First-principles data

* monoclinic Cs2Al2As2S (space group C2/m, No. 12): HSE06 hybrid DFT shortest As–X distance (X in the first shell) 2.506 angstrom, distance from As to its farthest first-shell neighbor 2.507 angstrom
* Ga3AlN3As (space group Pm): r2SCAN meta-GGA shortest As–X distance (X in the first shell) 2.280 angstrom, distance from As to its farthest first-shell neighbor 2.343 angstrom